Computed values

formula & space group & functional & remark & ΔE$_{f}$ [eV/atom] & observed \\
\hline
orthorhombic Co$_{2}$RhNi$_{3}$Zn$_{6}$ & Immm & HSE & - & -0.10 & - \\
rhombohedral PtNi$_{3}$O$_{6}$ & R3 & TM & - & -0.82 & - \\
monoclinic Ag$_{2}$HgSnS$_{3}$Se & Cm & DFT-LDA & - & -0.28 & - \\
rhombohedral Cs$_{3}$TlF$_{4}$ & R3m & GGA-PBEsol & - & -2.42 & - \\
orthorhombic MgCaO$_{2}$ & Pmmn & r²SCAN & - & -3.04 & - \\
trigonal AuAlS$_{2}$ & P3m1 & GGA-PBEsol & - & -0.60 & - \\
rhombohedral Rb$_{2}$HfI$_{6}$ & R$\bar{3}$ & GGA-PBEsol & doubtful: it includes the strain energy of another functional's geometry & -1.42 & - \\
WSi5C6 & P3m1 & vdW-DF-cx & doubtful: it includes the strain energy of another functional's geometry & -0.08 & - \\
hexagonal VAs$_{2}$ & P6$_{4}$22 & r²SCAN & - & 0.02 & - \\
monoclinic SrGa$_{2}$O$_{4}$ & P2$_{1}$ & vdW-DF2 & - & -2.45 & - \\
tetragonal Cs$_{5}$AuS$_{2}$Se & P4/mmm & WC & doubtful: it includes the strain energy of another functional's geometry & -0.90 & - \\
rhombohedral Ba$_{2}$Pt & R$\bar{3}$m & LAK & doubtful: it includes the strain energy of another functional's geometry & -0.82 & - \\
tetragonal LiRh$_{2}$NiC & P4/mmm & HSE & - & -0.14 & - \\
In5P3As2 & Imm2 & WC & doubtful: it includes the strain energy of another functional's geometry & -0.20 & - \\
rhombohedral NaSr$_{2}$AgCl$_{6}$ & R3 & GGA-PBEsol & - & -1.96 & - \\
orthorhombic GeSe$_{2}$ & Pbcn & MACE-MPA-0 (machine-learned potential) & doubtful: it relaxed to a cell whose proportions differ from the given one's by over 8% & -0.08 & GeSe2 (phase not stated): formation enthalpy = -90 kJ/mol (298 K) \\
tetragonal Pb$_{4}$CdTe$_{5}$ & I4/m & BEEF-vdW & - & -0.39 & - \\
Cu2HgSnTeSe3 & Cm & r²SCAN+SOC & doubtful: it includes the strain energy of another functional's geometry & -0.29 & - \\
monoclinic Sn$_{5}$C$_{2}$Ge$_{3}$ & Cm & HSE & - & 0.50 & - \\
tetragonal Ca$_{2}$Rh & I4/mmm & SevenNet-0 (machine-learned potential) & doubtful: it relaxed to a cell whose proportions differ from the given one's by over 8% & -0.30 & - \\
MnP-type IrSi & Pnma & r²SCAN & - & -0.73 & formation enthalpy = -134 kJ/mol (298 K) \\
Sb2ZrO5 & Cmc21 & r²SCAN & - & -2.19 & - \\
orthorhombic SrCaMg$_{4}$In$_{2}$Sn$_{2}$ & Amm2 & PET-MAD-S 1.6 (machine-learned potential) & - & -0.44 & - \\
trigonal Cu$_{2}$ZrP$_{2}$ & P$\bar{3}$m1 & r²SCAN & - & -0.78 & - \\
hexagonal Sc$_{3}$AlC & P6$_{3}$/mmc & GGA-PBEsol & - & -0.52 & - \\
Au2PtZn4 & R-3m & r²SCAN+SOC & - & -0.33 & - \\
NiPdAg2O4 & P2/m & HSE & - & -0.45 & - \\
La2Ag3Ga & Cm & AM05 & doubtful: it includes the strain energy of another functional's geometry & -0.38 & - \\
orthorhombic RePt$_{5}$ & Cmmm & PET-OMat-S (machine-learned potential) & - & -0.04 & - \\
CrMn2Ni & Fm-3m & DFT-LDA & doubtful & 0.14 & - \\
tetragonal HgHf$_{2}$Ti & P4/mmm & MACE-MPA-0 (machine-learned potential) & - & -0.06 & - \\
rhombohedral KIBr$_{2}$ & R$\bar{3}$m & GGA-PBEsol & - & -1.09 & - \\